Computed values

## orthorhombic InZr2TiN5 (space group Pmn2_1)
r2SCAN results
ΔHf: -1.29 eV/atom

## rhombohedral Sr5Ca2Hf7(BO3)14 (space group R-3)
PBE0 results
ΔHf: -3.09 eV/atom